First-principles data

When Ti3Sn7O20 (Cmmm) is calculated with r²SCAN, the calculated density is 6.18 g/cm³, the energy relative to competing phases is 30 meV/atom and the energy of cohesion is 5.40 eV/atom.

We ran r2SCAN+U on ZrV2O6 (Cm) and found that its calculated density is 4.72 g/cm³ and its energy relative to competing phases is 63 meV/atom.

When BaTeS3 (Pnma) is calculated with r2SCAN+rVV10, the calculated density is 4.25 g/cm³, the energy relative to competing phases is -33 meV/atom and the energy of cohesion is 3.88 eV/atom.

We ran r2SCAN+rVV10 on BaSI (C2/m) and found that its calculated density is 4.59 g/cm³, its energy relative to competing phases is 47 meV/atom and its energy of cohesion is 4.12 eV/atom.

We ran r²SCAN on BiCuOS (bismuth copper oxysulfide) (P4/nmm) and found that its calculated density is 8.29 g/cm³, its energy relative to competing phases is -27 meV/atom and its energy of cohesion is 3.76 eV/atom.

When elpasolite Rb2NaYF6 (Fm-3m) is calculated with r²SCAN, the calculated density is 3.83 g/cm³, the energy relative to competing phases is 3 meV/atom and the energy of cohesion is 4.78 eV/atom.

We ran r2SCAN+rVV10 on Chevrel phase CeMo6S8 and found that its calculated density is 5.89 g/cm³, its energy relative to competing phases is -57 meV/atom, its energy of cohesion is 5.44 eV/atom and its electronic DOS g(EF) is 0.38 per eV per atom.

We ran r²SCAN on scheelite-type silver pertechnetate and found that its calculated density is 5.52 g/cm³, its energy relative to competing phases is -154 meV/atom and its energy of cohesion is 4.64 eV/atom.

When KSnS3 (P-1) is calculated with r2SCAN+rVV10, the calculated density is 3.22 g/cm³, the energy relative to competing phases is 22 meV/atom and the energy of cohesion is 3.52 eV/atom.

We ran r²SCAN on K2In7 (P-3m1) and found that its calculated density is 5.49 g/cm³, its energy relative to competing phases is 50 meV/atom, its energy of cohesion is 2.26 eV/atom and its electronic DOS g(EF) is 0.45 per eV per atom.

We ran r²SCAN on Na2Mn2S3 (C2/c) and found that its calculated density is 2.83 g/cm³, its energy relative to competing phases is -22 meV/atom and its energy of cohesion is 3.74 eV/atom.

We ran r²SCAN on Pb2HfTiO6 (R3m) (treated as non-magnetic) and found that its calculated density is 9.16 g/cm³ and its energy of cohesion is 6.01 eV/atom.

We ran r²SCAN on AgMg2GaS4 (I-42m) and found that its calculated density is 3.33 g/cm³, its energy relative to competing phases is 12 meV/atom and its energy of cohesion is 3.76 eV/atom.

When aluminate sodalite Ca4Al6O12S is calculated with r²SCAN, the calculated density is 2.47 g/cm³, the energy relative to competing phases is 11 meV/atom and the energy of cohesion is 6.15 eV/atom.

When Fe13Pt3 (Pm-3m) is calculated with r²SCAN, the calculated density is 10.74 g/cm³, the energy relative to competing phases is 9 meV/atom, the energy of cohesion is 5.02 eV/atom and the electronic DOS g(EF) is 0.46 per eV per atom.

We ran r²SCAN on Sc6IrO12 (R-3) and found that its calculated density is 5.06 g/cm³, its energy relative to competing phases is 3 meV/atom and its energy of cohesion is 6.62 eV/atom.